DFT results

compound; space group; case; theory; remark; result
2H-AlN; -; interstitial Fe atom, 1E20 defects/cc, defect charge +2, free-carrier scattering off; PBEsol (partly with r²SCAN force constants) + T-matrix and Boltzmann transport; "the same calculation in r2SCAN missed its lab check on dopants that give free carriers; the defect's scattering is probably a little low"; "average defect scattering rate of 2 THz phonons from the force-constant difference alone 0.25 ns⁻¹; average defect scattering rate of 3 THz phonons from the force-constant difference alone 1.2 ns⁻¹; average defect scattering rate of 4 THz phonons from the force-constant difference alone 3.7 ns⁻¹; average defect scattering rate of 6 THz phonons from the force-constant difference alone 48 ns⁻¹; average defect scattering rate of 8 THz phonons from the force-constant difference alone 99 ns⁻¹; average defect scattering rate of 12 THz phonons from the force-constant difference alone 110 ns⁻¹"
4H-SiC; -; In incorporated on the C sublattice, 4H, C(h) site, charge state +1, 2 unpaired electrons, free-carrier scattering neglected, defect concentration 1×10²⁰ cm⁻³; HSE06 (partly with r²SCAN force constants) + T-matrix and Boltzmann transport; "the same calculation in r2SCAN missed its lab check on dopants that give free carriers; the defect's scattering is probably a little low; leaves out scattering by the defect's spin or reorientation; from a small supercell, whose images affect the defect strongly"; "average defect scattering rate of 2 THz phonons from the force-constant difference alone 0.63 ns⁻¹; average defect scattering rate of 3 THz phonons from the force-constant difference alone 3.6 ns⁻¹; average defect scattering rate of 4 THz phonons from the force-constant difference alone 14 ns⁻¹; average defect scattering rate of 6 THz phonons from the force-constant difference alone 310 ns⁻¹; average defect scattering rate of 8 THz phonons from the force-constant difference alone 220 ns⁻¹; average defect scattering rate of 12 THz phonons from the force-constant difference alone 140 ns⁻¹"
GaInZnO4; No. 160; Li incorporated on the Zn sublattice, modeled as ordered, q = -1 defects at 1E20/cm³, no phonon scattering by electrons or holes; PBEsol (partly with r²SCAN force constants) + T-matrix and Boltzmann transport; "the same calculation in r2SCAN missed its lab check on dopants that give free carriers; the defect's scattering is probably a little low; the real, disordered material conducts heat much less well"; "average defect scattering rate of 0.5 THz phonons from the force-constant difference alone 0.0023 ns⁻¹; average defect scattering rate of 1 THz phonons from the force-constant difference alone 0.048 ns⁻¹; average defect scattering rate of 1.5 THz phonons from the force-constant difference alone 0.31 ns⁻¹; average defect scattering rate of 2 THz phonons from the force-constant difference alone 2.0 ns⁻¹; average defect scattering rate of 3 THz phonons from the force-constant difference alone 13 ns⁻¹; average defect scattering rate of 4 THz phonons from the force-constant difference alone 40 ns⁻¹"
cubic diamond (C); -; interstitial W atom, neutral, defect concentration 1 × 10²⁰ cm⁻³; HSE06 (partly with r²SCAN force constants) + T-matrix and Boltzmann transport; "the same calculation in r2SCAN missed its lab check; from a small supercell, whose images affect the defect strongly"; "average defect scattering rate of 4 THz phonons from the force-constant difference alone 0.42 ns⁻¹; average defect scattering rate of 6 THz phonons from the force-constant difference alone 2.1 ns⁻¹; average defect scattering rate of 8 THz phonons from the force-constant difference alone 7.1 ns⁻¹; average defect scattering rate of 12 THz phonons from the force-constant difference alone 48 ns⁻¹; average defect scattering rate of 16 THz phonons from the force-constant difference alone 210 ns⁻¹; average defect scattering rate of 24 THz phonons from the force-constant difference alone 160 ns⁻¹"
beta-Ga2O3; -; N incorporated on the O sublattice, 3-fold O site (2 tetrahedral Ga neighbors), q = 0, 1 unpaired e⁻, defect density 1e20 cm^-3; PBEsol (partly with r²SCAN force constants) + T-matrix and Boltzmann transport; "the same calculation in r2SCAN missed its lab check; leaves out scattering by the defect's spin or reorientation; the longest shear waves are probably too slow"; average defect scattering rate of 1 THz phonons from the force-constant difference alone 0.042 ns⁻¹
periclase (MgO); -; Cl incorporated on the O sublattice, 1E20 defects/cc, defect charge +1, free-carrier scattering off; PBEsol (partly with r²SCAN force constants) + T-matrix and Boltzmann transport; "the same calculation in r2SCAN missed its lab check on dopants that give free carriers; the defect's scattering is probably a little low"; "average defect scattering rate of 2 THz phonons from the force-constant difference alone 0.11 ns⁻¹; average defect scattering rate of 3 THz phonons from the force-constant difference alone 0.73 ns⁻¹; average defect scattering rate of 4 THz phonons from the force-constant difference alone 3.0 ns⁻¹; average defect scattering rate of 6 THz phonons from the force-constant difference alone 31 ns⁻¹; average defect scattering rate of 8 THz phonons from the force-constant difference alone 160 ns⁻¹; average defect scattering rate of 12 THz phonons from the force-constant difference alone 200 ns⁻¹"
diamond cubic Si; Fd-3m; Pd on Si's site, neutral, 1e20 defects/cm³; r²SCAN + T-matrix and Boltzmann transport; "this method missed its lab check; rough, as its electronic state depends on the k-points; rough, as an atom is too loosely held to be harmonic"; "average defect scattering rate of 1 THz phonons from the force-constant difference alone 100 ns⁻¹; average defect scattering rate of 1.5 THz phonons from the force-constant difference alone 200 ns⁻¹; average defect scattering rate of 2 THz phonons from the force-constant difference alone 65 ns⁻¹; average defect scattering rate of 3 THz phonons from the force-constant difference alone 140 ns⁻¹; average defect scattering rate of 4 THz phonons from the force-constant difference alone 120 ns⁻¹; average defect scattering rate of 6 THz phonons from the force-constant difference alone 110 ns⁻¹"
zinc-blende GaAs; F-43m; Pt on Ga's site, charge -1, no free-carrier scattering, 1e20 defects/cm³; HSE06 (partly with r²SCAN force constants) + T-matrix and Boltzmann transport; "the same calculation in r2SCAN missed its lab check on dopants that give free carriers; the defect's scattering is probably a little low; rough, as its electronic state depends on the k-points; the force constants are rough"; "average defect scattering rate of 0.5 THz phonons from the force-constant difference alone 0.076 ns⁻¹; average defect scattering rate of 1 THz phonons from the force-constant difference alone 1.9 ns⁻¹; average defect scattering rate of 1.5 THz phonons from the force-constant difference alone 41 ns⁻¹; average defect scattering rate of 2 THz phonons from the force-constant difference alone 82 ns⁻¹; average defect scattering rate of 3 THz phonons from the force-constant difference alone 55 ns⁻¹; average defect scattering rate of 4 THz phonons from the force-constant difference alone 10 ns⁻¹"
bixbyite In2O3; -; Co incorporated on the In sublattice, In site with S6 symmetry, neutral charge state, defect concentration 1 × 10²⁰ cm⁻³; HSE06 (partly with r²SCAN force constants) + T-matrix and Boltzmann transport; the same calculation in r2SCAN missed its lab check; "average defect scattering rate of 0.5 THz phonons from the force-constant difference alone 0.0080 ns⁻¹; average defect scattering rate of 1 THz phonons from the force-constant difference alone 0.10 ns⁻¹; average defect scattering rate of 1.5 THz phonons from the force-constant difference alone 0.47 ns⁻¹; average defect scattering rate of 2 THz phonons from the force-constant difference alone 1.6 ns⁻¹; average defect scattering rate of 3 THz phonons from the force-constant difference alone 19 ns⁻¹; average defect scattering rate of 4 THz phonons from the force-constant difference alone 31 ns⁻¹"
α-Al2O3; No. 167; Sb incorporated on the Al sublattice, charge state -2, off-center Sb, free-carrier scattering neglected, defect concentration 1×10²⁰ cm⁻³; r²SCAN + T-matrix and Boltzmann transport; "this method missed its lab check on dopants that give free carriers; the defect's scattering is probably a little low; the change in the bonds probably reaches beyond the atoms calculated"; "average defect scattering rate of 2 THz phonons from the force-constant difference alone 2.4 ns⁻¹; average defect scattering rate of 3 THz phonons from the force-constant difference alone 13 ns⁻¹; average defect scattering rate of 4 THz phonons from the force-constant difference alone 49 ns⁻¹; average defect scattering rate of 6 THz phonons from the force-constant difference alone 360 ns⁻¹; average defect scattering rate of 8 THz phonons from the force-constant difference alone 260 ns⁻¹; average defect scattering rate of 12 THz phonons from the force-constant difference alone 290 ns⁻¹"